formula; method; remark; hole Schottky barrier [eV]
film of cubic Cu(111) on rhombohedral Bi2GeTe4(0001); r2SCAN+rVV10 with HSE06 band edges; this method failed a lab check: a barrier's change between two metals on one substrate; 0.887